Computed values

Within DFT-LDA, Ge4 Ru1 in P3121 (remark: doubtful: the average over energy may be far from the value at the Fermi level itself, and can even change the other way) is found to have a mean density of states in a window of roughly ±0.4 eV centred on EF of 0.434 states/eV per atom.

At2 Mg1 in I-42d was studied in PET-MAD-S 1.6 (machine-learned potential) (remark: doubtful: it relaxed to a cell whose proportions differ from the given one's by over 8%), where its bulk modulus B0 equals 10 GPa.

Hf6 N1 O1 in R-3 (under an applied pressure of 6 GPa) was studied in AM05, where its mean density of states in a window of roughly ±0.2 eV centred on EF equals 0.499 states/eV per atom.

Within r²SCAN, Al2 La1 O6 Y1 in Pmma (ordered Pmma structure with 33% unlike-atom pairs) is found to have an atomic volume of 10.5 Å^3/atom.

MgAl2O4 spinel in Fd-3m (+1.5% uniaxial strain along [111], other dimensions held) was studied in r2SCAN-L, where its calculated bandgap energy equals 5.64 eV.

O4 Ta1 Y1 in Cmc21 was studied in r²SCAN (remark: doubtful), where its average electron effective mass equals 1.59 m₀.

Se6 Ti2 Zr1 in C2/m ((001) plane strained biaxially by -2%) was studied in r2SCAN+D3(BJ), where its atomic volume equals 23.4 Å^3/atom.

Within PET-OMAD-S (machine-learned potential), V7Ir in Im-3m is found to have a Voigt–Reuss–Hill shear modulus of 61.77 GPa, a Hill-averaged Young's modulus of 168.3 GPa, a stiffness matrix element C11 of 326.4 GPa, a stiffness matrix element C12 of 142.7 GPa, a stiffness matrix element C44 of 47.12 GPa and a ν (Hill average) of 0.362.